Calculated properties

We ran HSE06+D3(BJ) on a freestanding sheet of monoclinic Nb2TiSnS8 (space group C2) (1 monolayer) and found that its formation energy is -0.93 eV/atom. We ran DFT (PBEsol) on a neutral Zr vacancy (next to 1 Hf, 12 Zn and 3 Zr) in HfZr2NbZn8 (space group Cm) (36-atom cell, from the pure elements) and found that its formation energy is 1.85 eV. When orthorhombic InNbTi2(0 0 1) surface (space group Cmcm) (thickness t = 7.1 Å) is calculated with DFT (PBEsol), the surface energy is 2.01 J/m2. We ran SevenNet-l3i5+D3(BJ) (machine-learned potential) on a neutral O interstitial in InSbCl6 (space group P312) (24-atom cell, from the pure elements) and found that its formation energy is 0.64 eV. When V_La (q = 0) in tetragonal Al2Ag6La (space group P4/mmm) (36-atom supercell, referenced to the pure elements) is calculated with MACE-MPA-0 (machine-learned potential), the formation energy is 3.76 eV. When rhombohedral Al3Ni2CoRu2 (space group R3m) is calculated with DFT (PBEsol), the magnetic moment is 0.31 μB/atom. We ran HSE06 hybrid DFT on orthorhombic CoMoNbTi(0 1 0) surface (space group Imm2) (thickness t = 6.4 Å) and found that its density of states within about 0.2 eV of the Fermi level is 0.985 states/eV per atom. We ran DFT (PBEsol) on rhombohedral Co3Fe5 (space group R-3m) and found that its density of states within about 0.4 eV of the Fermi level is 0.682 states/eV per atom, its spin polarisation near the Fermi level is -34.26 % and its largest spin moment on one atom is 2.741 μB.